Calculated properties

r2SCAN+rVV10 with HSE06 band edges run on MgO(100)/CuGaO₂(01-12) finished: hole barrier from MgO into CuGaO₂ = -2.13 eV, electron barrier from CuGaO₂ into MgO = 2.12 eV
r2SCAN+rVV10 run on Mg(0001) on top of BaNb₄O₆(100), lattice match 4 finished: W_sep = 1.55 J m-2, minimum distance across the interface d_min = 2.07 Å, contact potential difference Φ(Mg) − Φ(BaNb₄O₆) = 0.569 eV
r2SCAN+rVV10 run on MoSe₂(0001) on top of ZnTe(110) finished: W_sep = 0.211 J m-2, minimum distance across the interface d_min = 3.61 Å, interfacial dipole = 0.0776 eV
r2SCAN+rVV10 run on Zr₃O(0001) on top of MgI₂(0001) finished: minimum distance across the interface d_min = 3.04 Å, interfacial dipole = 1.37 eV
r²SCAN run on B2 RhY finished: bulk modulus B = 117 GPa
r2SCAN+rVV10 with HSE06 band edges run on phosphorene/Bi₂Te₃ vdW heterojunction finished: electron barrier from Bi₂Te₃ into phosphorene = 1.18 eV
r2SCAN+rVV10 run on Xe(100) on top of BaCeO₃(010) finished: W_sep = 0.236 J m-2, minimum distance across the interface d_min = 3.59 Å, interfacial dipole = 0.357 eV
r²SCAN run on In3AlN4 (Cm) finished: volume = 14.2 Å^3/atom